First-principles data

Within r2SCAN ΔSCF on r2SCAN+rVV10 geometries, a surface Hf atom (bonded to 5 O and N, and to F of the adsorbate; 1.1 Å below the adsorbate-free surface's top heavy atom; Hf-O 2.02 to 2.31 Å, Hf-N 2.23 Å, Hf-adsorbate F 2.01 Å) beside reacted ClF3 (split into ClF (with no bond to the surface) and 2 × F (on Hf)) on aminated monoclinic HfO2(001), with 3.8 bridging NH2 and 3.8 bridging OH per nm² (coverage 0.95 per nm²) (remark: its lab check passed, but had no case like this; the surface is metastable, as it has a lower form; its calibration, in a metal, may not carry over; other products may be lower; less sure for a transition metal in a compound) is found to have a Hf 4f7/2 BE (vs. E_vac of the adsorbate-free surface, one-point calibration to experiment) of 20.68 eV.